DFT results

At the r²SCAN level, Ca$_{6}$Ni$_{16}$Si$_{7}$ [R3m] shows a bulk modulus of 124 GPa.

According to r²SCAN, Ti$_{3}$Re$_{4}$Si [Im$\bar{3}$m] has a shear modulus of 92 GPa and a Young's modulus of 247 GPa.

At the r2SCAN+rVV10 level, ZnInAlSnN4 [P21] shows an energy of formation of -0.52 eV per atom.

At the r²SCAN level, Pt8PTe7 [R3m] shows a shear modulus of 21 GPa and a Young's modulus of 55 GPa.

At the r²SCAN level, the (20-21) surface of Lu2PtSi3 [P6/mmm] shows a work function of 4.05 eV.

At the r2SCAN+rVV10 level, CaAl2Se4 [P-3m1] shows a shear modulus of 19 GPa and a Young's modulus of 48 GPa.

At the r²SCAN level, TiNbMoN3 [R3] shows a shear modulus of 245 GPa and a Young's modulus of 591 GPa.

At the r2SCAN+U level, a native oxygen interstitial in Sr$_{3}$PbMn$_{4}$O$_{10}$ [Pmn2$_{1}$] shows a binding energy of one added O atom of 1.31 eV, a volume that one added O atom takes up of -0.3 Å³, a change of the cell's net moment with one O atom added of 0.00 μB and a size of the change of volume on adding one O atom of 0.3 Å³.

At the HSE level, Al2GeTe2 [P-3m1] shows a theoretical least direct gap of 1.32 eV and a theoretical band gap with spin-orbit coupling of 1.25 eV.

According to r²SCAN, SnSi$_{7}$ [P$\bar{4}$3m] has an energy of formation of 0.08 eV per atom.

At the r²SCAN level, Y2Sc6Hf3S9 [Cm] shows a theoretical band gap of 0.00 eV.

According to r²SCAN, Ce$_{2}$ThO$_{6}$(110) [Immm] has a surface energy of 0.89 J/m².

According to r2SCAN+rVV10, NaCr4Rh(CO)20(C2HNF2)3(CN)F2 [P1, No. 1] has a net moment of 0.04 μB per atom.

At the r2SCAN+rVV10 level, Li2GaAl3O4N2 [Pmc21] (remark: no self-trapped carrier was found) shows a hole self-trapping energy of 0.00 eV.

At the r²SCAN level, ScWRu$_{2}$ [Fm$\bar{3}$m] shows an energy of formation of -0.27 eV per atom.

At the the study of a defect (r2SCAN+rVV10, against HSE06's band edges, with one trapped carrier's self-interaction removed) level, Na on Cd's site in Cd4TeSe3 [Pmm2] shows a defect's formation energy in mid-gap, under the growth that favours it of 0.82 eV.